Calculated properties

Q: What does r2SCAN+rVV10 give for Hf0.5Zr0.5O2, polar orthorhombic phase (Pca21) (film orientation (101), biaxial strain -1%, alloy model: one Hf16Zr16O64 SQS, domain state: single, tensor axes: 1 = long axis, 3 = P direction from the fluorite reference) (remark: not checked against measurements)?
A: The C11 is 418 GPa, the C22 is 401 GPa, the C33 is 392 GPa, the C23 is 134 GPa, the C13 is 125 GPa and the C12 is 170 GPa.

Task: estimate the r2SCAN (VASP) result for Al on Si's site at the I3 (T2) stacking fault on (0001) in Si (P63/mmc) (charge -1).
Answer: Bader charge on Al at the site closest to the fault plane 1.9 e, d_min(Al–Si) at the site closest to the fault plane 2.406 angstrom, off-center displacement of Al at the site closest to the fault plane 0.01 angstrom, QTAIM charge of Al at a site remote from the fault 1.9 e, shortest nearest-neighbour distance d(Al–Si) at a site remote from the fault 2.411 angstrom and off-center displacement of Al far from the fault 0.00 angstrom

Q: What does transition-state theory on ωB97M-V//r2SCAN+rVV10 give for MoO2Cl2 adsorbed on a-Ta2O5 slab with 4.7 surface OH per nm² (1.27 nm² surface unit cell, gas-phase pressure of 10 Pa) (remark: not checked against measurements; includes a surface proton's move; one patch of a glass that a learned potential made; the slab has a lower form)?
A: The log10(equilibrium coverage) of the molecularly adsorbed species at 250 °C, as a fraction of sites and with reactions neglected is -0.1.

Q: What does transition-state theory on ωB97M-V//r2SCAN+rVV10 give for isopropoxodimethylaluminium adsorbed on a full inhibitor layer of acetic acid (bound by AcOH + OH* → C2H3O2* + H2O; 3.4 per nm²), less one molecule per cell, on a-SiO2 slab with 4.1 surface OH per nm² (1.45 nm² surface unit cell, gas-phase pressure of 10 Pa) (remark: not checked against measurements; one patch of a glass that a learned potential made; the slab has a lower form; with estimated vibrations)?
A: The log10(equilibrium coverage) of the molecularly adsorbed species at 250 °C, as a fraction of sites and with reactions neglected is -2.6.

Task: estimate the ωB97M-V//ωB97X-D3(BJ) result for the gas-phase dissociative ionization e⁻ + HNEtMe → NEtMe + H⁺ + 2 e⁻ (parent molecule: ethylmethylamine).
Answer: Eth (thermochemical, 0 K) 17.36 eV

Task: estimate the RPBE result for As occupying Si sites at the (211) twin boundary of C11b WSi2 (1 solute atom per 0.85 nm²) (remark: not checked against measurements).
Answer: Rice-Wang change in work of separation per solute atom, solute at its most stable site on either fracture surface (negative if embrittling) -1.25 eV

Q: What does ωB97X-D3(BJ) give for gaseous SiH2Cl (name: chlorosilyl radical)?
A: The zero point energy (ZPE) is 0.456 eV.

Task: estimate the r2SCAN result for a Ga atom (bonded to 4 O; 3.76 Å from the defect) at an O vacancy holding one H (charge +1; as H on metal; the missing O was bonded to 2 Ga and 1 Zn; nearest metals Ga at 1.7 Å, Zn at 1.8 Å, Ga at 2.1 Å, Zn at 3.6 Å and In at 3.6 Å) in a-InGaZnO4 (cooling rate 3 K/ps) (remark: such values missed their lab check; a learned potential made the glass; includes a lasting rearrangement of the glass).
Answer: nuclear quadrupole coupling constant C_Q of ⁷¹Ga -24.5 MHz and electric field gradient asymmetry parameter 0.75